With r2SCAN+rVV10, we obtain for orthorhombic antipolar HfO2 (space group No. 61, Pbca) containing indium on 12.5% and tantalum on 12.5% of its cation sites (0 GPa, Hf24In4Ta4O64 quasirandom supercell, single configuration) a CN_eff(In) of 6.7, an average bond length of In of 2.199 Å, a CN_eff(Hf) of 6.8, an average bond length of Hf of 2.133 Å, a CN_eff(Ta) of 6.7 and an average bond length of Ta of 2.047 Å. Calculations on O-deficient, In-doped monoclinic ZrO2 (P21/c), 6.25% of cation sites holding In and 1.56% of O sites empty for charge neutrality (epitaxially strained to the (001) plane of the polar phase at 0% biaxial strain, in its own lowest-energy orientation, single Zr30In2O63 SQS) with r2SCAN+rVV10 yield a CN_eff(In) of 6.1, an average bond length of In of 2.174 Å, a CN_eff(Zr) of 6.6, an average bond length of Zr of 2.138 Å, a CN_eff(O) of 3.4 and an average bond length of O of 2.140 Å. Calculations on orthorhombic antipolar ZrO2 (space group No. 61, Pbca) containing indium on 3.12% and tantalum on 3.12% of its cation sites (0 GPa, Zr30InTaO64 quasirandom supercell, single configuration) with r2SCAN+rVV10 yield a CN_eff(In) of 6.8, an average bond length of In of 2.209 Å, a CN_eff(Zr) of 6.8, an average bond length of Zr of 2.149 Å, a CN_eff(Ta) of 6.7 and an average bond length of Ta of 2.051 Å. Calculations on anatase TiO2 with 2 In for Ti and 1 O vacancy in 16 formula units (lowest arrangement found, stress-free, space group Pm) with r2SCAN+rVV10 (remark: not checked against measurements) yield a CN_eff(In) of 5.2, a greatest distance of any In atom from its ideal site of 0.14 Å and a greatest distance of any O atom from its ideal site of 0.62 Å. With r2SCAN+rVV10, we obtain for O-deficient, In-doped monoclinic HfO2 (P21/c), 6.25% of cation sites holding In and 1.56% of O sites empty for charge neutrality (epitaxially strained to the (001) plane of the polar phase at +2% biaxial strain, in its own lowest-energy orientation, single Hf30In2O63 SQS) a CN_eff(In) of 6.0, an average bond length of In of 2.164 Å, a CN_eff(Hf) of 6.6, an average bond length of Hf of 2.122 Å, a CN_eff(O) of 3.4 and an average bond length of O of 2.126 Å. Calculations on P42/nmc tetragonal HfO2 containing 12.5% indium and 12.5% niobium on the metal sites (0 GPa, Hf24In4Nb4O64 quasirandom supercell, single configuration) with r2SCAN+rVV10 (remark: the tetragonal cell is distorted, and is tetragonal only on average) yield a CN_eff(In) of 5.9, an average bond length of In of 2.164 Å, a CN_eff(Hf) of 6.4, an average bond length of Hf of 2.126 Å, a CN_eff(Nb) of 5.0 and an average bond length of Nb of 1.960 Å. With r2SCAN+rVV10, we obtain for antipolar orthorhombic (Pbca) HfO2 with In on 6.25% of the cation sites and Ta on 6.25% of the cation sites (stress-free, one quasi-random Hf28In2Ta2O64 cell) a CN_eff(In) of 6.8, an average bond length of In of 2.202 Å, a CN_eff(Hf) of 6.8, an average bond length of Hf of 2.133 Å, a CN_eff(Ta) of 6.8 and an average bond length of Ta of 2.051 Å. Calculations on P42/nmc tetragonal ZrO2 containing 6.25% indium and 6.25% niobium on the metal sites (0 GPa, Zr28In2Nb2O64 quasirandom supercell, single configuration) with r2SCAN+rVV10 yield a CN_eff(In) of 6.0, an average bond length of In of 2.183 Å, a CN_eff(Zr) of 6.5, an average bond length of Zr of 2.148 Å, a CN_eff(Nb) of 4.5 and an average bond length of Nb of 1.944 Å. With r2SCAN+rVV10, we obtain for In-doped AlN in the planar-constrained layered hexagonal phase (25% cation substitution, dopants sequentially filling neighboring (0001) planes) (Al36In12N48 supercell, cell shape and volume relaxed to zero stress) a CN_eff(In) of 3.8, an average bond length of In of 2.026 Å, a CN_eff(Al) of 4.6, an average bond length of Al of 1.998 Å, a CN_eff(N) of 4.4 and an average bond length of N of 2.005 Å. Calculations on the P21/c monoclinic phase of HfO2 with In dopants on 6.25% of cation sites and Nb co-dopants on 6.25% (0 GPa, Hf28In2Nb2O64 quasirandom supercell, single configuration) with r2SCAN+rVV10 yield a CN_eff(In) of 6.5, an average bond length of In of 2.186 Å, a CN_eff(Hf) of 6.7, an average bond length of Hf of 2.125 Å, a CN_eff(Nb) of 6.5 and an average bond length of Nb of 2.043 Å. Calculations on tetragonal (P42/nmc) Hf0.5Zr0.5O2 with In on 12.5% of the cation sites and Ta on 12.5% of the cation sites (stress-free, one quasi-random Hf12Zr12In4Ta4O64 cell) with r2SCAN+rVV10 yield a CN_eff(In) of 5.8, an average bond length of In of 2.168 Å, a CN_eff(Hf) of 6.4, an average bond length of Hf of 2.128 Å, a CN_eff(Zr) of 6.4 and an average bond length of Zr of 2.137 Å. Calculations on In-doped rutile TiO2 with 2 In replacing Ti and 2 interstitial Li per 8 formula units (stress-free C2 structure, lowest-energy arrangement identified) with r2SCAN+rVV10 (remark: not checked against measurements) yield a CN_eff(In) of 5.9, a greatest distance of any In atom from its ideal site of 0.07 Å, a greatest distance of any O atom from its ideal site of 0.21 Å, an average Li bond length of 1.892 Å, a shortest nearest-neighbour bond length at Li sites of 1.800 Å and a CN_eff(Li) of 4.2. With r2SCAN+rVV10, we obtain for P42/nmc tetragonal ZrO2 containing 12.5% indium and 12.5% niobium on the metal sites (0 GPa, Zr24In4Nb4O64 quasirandom supercell, single configuration) a CN_eff(In) of 6.0, an average bond length of In of 2.180 Å, a CN_eff(Zr) of 6.5, an average bond length of Zr of 2.145 Å, a CN_eff(Nb) of 4.8 and an average bond length of Nb of 1.951 Å. Calculations on Pca2₁ HfO2 with 18.8% In on cation sites, compensated by vacancies on 4.69% of O sites (0 GPa, Hf26In6O61 quasirandom supercell, single configuration) with r2SCAN+rVV10 yield a CN_eff(In) of 6.0, an average bond length of In of 2.183 Å, a CN_eff(Hf) of 6.5, an average bond length of Hf of 2.124 Å, a CN_eff(O) of 3.4 and an average bond length of O of 2.133 Å. With r2SCAN+rVV10, we obtain for the P21/c monoclinic phase of HfO2 with In dopants on 3.12% of cation sites and Ta co-dopants on 3.12% (0 GPa, Hf30InTaO64 quasirandom supercell, single configuration) a CN_eff(In) of 6.6, an average bond length of In of 2.189 Å, a CN_eff(Hf) of 6.7, an average bond length of Hf of 2.125 Å, a CN_eff(Ta) of 6.6 and an average bond length of Ta of 2.043 Å. Calculations on In-doped orthorhombic Pbcn HfO2 with 6.25% of cation sites doped and charge-compensating O vacancies on 1.56% of O sites (0 GPa, Hf30In2O63 quasirandom supercell, single configuration) with r2SCAN+rVV10 yield a CN_eff(In) of 5.4, an average bond length of In of 2.132 Å, a CN_eff(Hf) of 5.8, an average bond length of Hf of 2.078 Å, a CN_eff(O) of 2.9 and an average bond length of O of 2.081 Å. With r2SCAN+rVV10, we obtain for Pca2₁ HfO2 with In on 3.12% and Nb on 3.12% of the cation sites (0 GPa, Hf30InNbO64 quasirandom supercell, single configuration) a CN_eff(In) of 6.7, an average bond length of In of 2.196 Å, a CN_eff(Hf) of 6.8, an average bond length of Hf of 2.131 Å, a CN_eff(Nb) of 6.5 and an average bond length of Nb of 2.045 Å. With r2SCAN+rVV10, we obtain for perovskite LaInO3 (stress-free, space group Pnma) (remark: not checked against measurements) a CN_eff(In) of 6, a greatest distance of any In atom from its ideal site of 0.00 Å and a greatest distance of any O atom from its ideal site of 0.70 Å. With r2SCAN+rVV10, we obtain for In-doped rutile TiO2 with 1 In replacing Ti and 1 interstitial H per 8 formula units (stress-free P1 structure, lowest-energy arrangement identified) (remark: not checked against measurements) a CN_eff(In) of 6, a greatest distance of any In atom from its ideal site of 0.03 Å, a greatest distance of any O atom from its ideal site of 0.23 Å, an average H bond length of 0.980 Å, a shortest nearest-neighbour bond length at H sites of 0.980 Å and a CN_eff(H) of 1.